{"compound": "α-aluminum(III) oxide", "system": "point defect Se_O, energetically preferred configuration in each charge state", "method": "HSE06", "remark": "not checked against measurements", "algebraically smallest eigenvalue of Pij, the elastic dipole tensor, in the 0 charge state (positive if the crystal expands) [eV]": 20.4, "intermediate eigenvalue of the elastic dipole tensor in charge state 0 (positive for lattice expansion) [eV]": 28.9, "maximum eigenvalue of the elastic dipole tensor Pij for q = 0 (positive = expansive) [eV]": 39.1}
{"compound": "hafnium zirconate", "space_group": "No. 7", "system": "(C_O–C_O) defect complex, alloy with ordered site occupancies, energetically preferred defect structure taken separately for each charge", "method": "DD-r²SCAN", "remark": "not checked against measurements", "lowest principal value of the force dipole tensor at defect charge q = -2, Fermi level at the top of the valence band (positive when it dilates the crystal) [eV]": -0.3, "intermediate principal value of the elastic dipole tensor (positive = expansive) for charge state -2, Fermi level at the VBM [eV]": 9.1, "maximum principal elastic dipole, charge -2, EF − E_VBM = 0 (positive for expansion) [eV]": 20.8}